PBEsol gives SnTiO2S2 (Cmmm) a cell volume per atom of 15.5 A^3/atom. rigid-ion Morse (force field) predicts that ZrGe3O8 (Cmmm) has a cell volume per atom of 10.2 A^3/atom. PBE predicts that Ga5P3As2 (R3m) (-1.2% biaxial strain in the (0001) plane) has a lattice parameter along the a axis of 3.912 Å, a lattice constant c of 48.76 Å, a ρ of 4.558 g/cm³, an avg. NN distance rNN of 2.394 Å, a shortest P–X distance (X in the first shell) of 2.381 Å and a longest P–X distance (X = first-shell neighbor) of 2.392 Å. PBEsol gives Hf2AuCuSi4 (P-4m2) ((110)-plane biaxial strain: +0.8%) a density of states within about 0.2 eV of the Fermi energy of 0.389 states/eV per atom, a strain energy per atom of 1.777 meV/atom and an average in-plane stress (σxx + σyy)/2 (tensile > 0) of 2.336 GPa.